crystal & space group & method & average plasma frequency ω$_{p}$ [eV] \\
\hline
Y$_{4}$Si$_{3}$Se & I4/mmm, No. 139 & r2SCAN, from the Fermi surface & 3.78 \\
LuMnSi & Pnma, No. 62 & r2SCAN+rVV10, from the Fermi surface & 2.10 \\
Nb$_{3}$Mo$_{2}$ & P-3m1, No. 164 & r2SCAN+rVV10, from the Fermi surface & 6.50 \\
γ-TiAl & P4/mmm, No. 123 & r2SCAN, from the Fermi surface & 4.24 \\
TlPb2Se3 & P-3m1 & r2SCAN+rVV10, from the Fermi surface & 3.62 \\
Zr4Pd2N & Fd-3m & r2SCAN, from the Fermi surface & 2.04 \\
NbMo$_{4}$ & R-3m, No. 166 & r2SCAN, from the Fermi surface & 7.33 \\
Co$_{2}$Al$_{3}$ & I4/mmm, No. 139 & r2SCAN, from the Fermi surface & 3.71 \\